Task: estimate the r2SCAN with half a core hole result for an O atom (neighbours Zn at 2.00 Å (which has 4 O), In at 2.03 Å (6 O), In at 2.09 Å (5 O); 3.78 Å from the defect) at an O vacancy (charge 0; the missing O was bonded to 3 In; nearest metals In at 1.9 Å, In at 2.1 Å, In at 2.4 Å, Ga at 3.3 Å and Ga at 3.6 Å) in InGaZnO4 in a low-density amorphous state at 4.75 g/cm³ (remark: such values missed their lab check; a learned potential made the glass).
Answer: ΔE_onset (O K-edge XAS, relative to the same atom without the defect) -0.47 eV and O K-edge XAS centroid shift vs. the same atom in the defect-free structure 0.46 eV

Task: estimate the r2SCAN with half a core hole result for an O atom (of a hydroxyl; neighbours Ga at 1.91 Å (which has 4 O), Zn at 2.00 Å (4 O); H at 0.968 Å; 0.97 Å from the defect) at interstitial H (charge +1; as a hydroxyl; nearest metals Ga at 2.4 Å, Zn at 2.5 Å, Ga at 3.2 Å, In at 3.3 Å and In at 3.6 Å) in amorphous InGaZnO_x (In/Ga/Zn molar ratio 1/1/2) (remark: such values missed their lab check; a learned potential made the glass).
Answer: ΔE_onset (O K-edge XAS, relative to the same atom without the defect) 2.54 eV and O K-edge XAS centroid shift vs. the same atom in the defect-free structure 1.46 eV

Q: What does LAK with a full core hole on r2SCAN geometries give for an O atom (neighbours In at 2.10 Å (which has 5 O), In at 2.12 Å (6 O), In at 2.12 Å (5 O); 2.23 Å from the defect) at an O vacancy (charge +2; the missing O was bonded to 3 In; nearest metals In at 2.2 Å, In at 2.2 Å, In at 2.7 Å, In at 3.4 Å and In at 3.6 Å) in amorphous InGaZnO_x (In/Ga/Zn molar ratio 3/1/1) (remark: such values missed their lab check; a learned potential made the glass; includes a lasting rearrangement of the glass)?
A: The ΔE_onset (O K-edge XAS, relative to the same atom without the defect) is 0.14 eV and the O K-edge XAS centroid shift vs. the same atom in the defect-free structure is -0.32 eV.

Q: What does r2SCAN with a full core hole give for an O atom (neighbours Ga at 1.82 Å (which has 4 O), Ga at 1.91 Å (5 O), Ga at 1.93 Å (5 O); 2.64 Å from the defect) at an O vacancy (charge +2; the missing O was bonded to 3 Ga; nearest metals Ga at 2.6 Å, Ga at 2.8 Å, Ga at 2.8 Å, Ga at 3.0 Å and Ga at 3.2 Å) in amorphous Ga2O3 (remark: such values missed their lab check; a learned potential made the glass)?
A: The ΔE_onset (O K-edge XAS, relative to the same atom without the defect) is -0.38 eV and the O K-edge XAS centroid shift vs. the same atom in the defect-free structure is -0.35 eV.

Q: What does r2SCAN with half a core hole give for an O atom (neighbours In at 2.05 Å (which has 5 O), In at 2.07 Å (5 O), In at 2.14 Å (4 O); 2.44 Å from the defect) at an O vacancy (charge 0; the missing O was bonded to 4 In; nearest metals In at 1.6 Å, In at 2.0 Å, In at 2.2 Å, In at 2.6 Å and Ga at 3.7 Å) in amorphous InGaZnO_x (In/Ga/Zn molar ratio 4/1/1) (remark: such values missed their lab check; a learned potential made the glass; it may ionize in a larger cell)?
A: The ΔE_onset (O K-edge XAS, relative to the same atom without the defect) is -0.34 eV and the O K-edge XAS centroid shift vs. the same atom in the defect-free structure is -0.34 eV.

Q: What does r2SCAN with half a core hole give for an O atom (of a hydroxyl; neighbours Zn at 2.10 Å (which has 4 O), In at 2.28 Å (5 O), In at 2.36 Å (6 O); H at 0.998 Å; 1.0 Å from the defect) at interstitial H (charge +1; as a hydroxyl; nearest metals Zn at 2.5 Å, In at 2.6 Å, In at 2.7 Å, In at 3.1 Å and Ga at 3.2 Å) in amorphous In-Ga-Zn oxide (In:Ga:Zn = 5:1:6) (remark: such values missed their lab check; a learned potential made the glass)?
A: The ΔE_onset (O K-edge XAS, relative to the same atom without the defect) is 1.82 eV and the O K-edge XAS centroid shift vs. the same atom in the defect-free structure is 1.16 eV.

Task: estimate the r2SCAN with half a core hole result for an O atom (neighbours In at 2.17 Å (which has 4 O), In at 2.20 Å (6 O), In at 2.21 Å (5 O), In at 2.42 Å (5 O); 2.63 Å from the defect) at an O vacancy (charge 0; the missing O was bonded to 3 In; nearest metals In at 1.8 Å, In at 2.2 Å, In at 2.3 Å, In at 2.8 Å and Ga at 3.8 Å) in a-InGaO (In:Ga = 3:1) (remark: such values missed their lab check; a learned potential made the glass).
Answer: ΔE_onset (O K-edge XAS, relative to the same atom without the defect) -0.63 eV and O K-edge XAS centroid shift vs. the same atom in the defect-free structure -0.43 eV

Q: What does r2SCAN with a full core hole give for the O atom (of those within 4 Å) whose 1s level changes most at an O vacancy (charge +2) in amorphous InGaZnO_x (In/Ga/Zn molar ratio 1/3/2) (remark: such values missed their lab check; a learned potential made the glass; some sites include a lasting rearrangement of the glass)?
A: The O K-edge XAS onset shift vs. the same atom without the defect (mean of the 5 sites with 2 Ga and 1 Zn nearest neighbors) is -0.46 eV, the shift of the onset of the O K-edge absorption (relative to the same atom without the defect, mean over the 3 sites where it's bonded to 3 Ga) is -0.14 eV, the shift of the onset of the O K-edge absorption (relative to the same atom without the defect, mean over the 3 sites where it's bonded to 1 In, 2 Ga and 1 Zn) is 0.41 eV, the average shift in the center of gravity of the O K-edge absorption spectrum relative to the same atom without the defect (16 sites) is -0.07 eV, the O K-edge absorption centroid shift relative to the same atom without the defect, minimum over 16 sites is -0.66 eV and the maximum signed shift among 16 sites of the O K-edge NEXAFS centroid from that of the same atom in the defect-free cell is 0.44 eV.

Task: estimate the LAK with a full core hole on r2SCAN geometries result for an O atom (neighbours Ga at 1.86 Å (which has 4 O), Zn at 2.07 Å (4 O), Zn at 2.09 Å (4 O), In at 2.19 Å (5 O); 2.15 Å from the defect) at an O vacancy (charge 0; the missing O was bonded to 1 In, 1 Ga and 1 Zn; nearest metals In at 1.9 Å, Zn at 2.0 Å, Ga at 2.0 Å, Zn at 3.2 Å and Zn at 3.3 Å) in amorphous InGaZnO_x (In/Ga/Zn molar ratio 1/1/4) (remark: such values missed their lab check; a learned potential made the glass; it may ionize in a larger cell).
Answer: ΔE_onset (O K-edge XAS, relative to the same atom without the defect) -0.24 eV and O K-edge XAS centroid shift vs. the same atom in the defect-free structure 0.02 eV